Calculated properties

GGA-PBEsol predicts that Rh2Ir (P6_3/mmc, hexagonal) has a magnetic moment of 0.0 Bohr magnetons per atom.

Meep, on r²SCAN+U predicts that Zr2TiO3 (P-62m, hexagonal) has an extinction ratio of the wire grid at 365 nm of 24.6 dB and a WGP transmittance at 365 nm of 66 %.